MnSrCs₂I₂Br₄ (#139); HSE (remark: doubtful: the cell and its end members may not have kept one structure); energy of mixing from Cs2SrMnBr6 and Cs2SrMnI6 in the Fm-3m structure 4.860 meV/atom
MnSrCs₂I₄Br₂ (#139); DFT-LDA (remark: doubtful: it includes the strain energy of another functional's geometry); energy of mixing from Cs2SrMnBr6 and Cs2SrMnI6 in the Fm-3m structure 1.674 meV/atom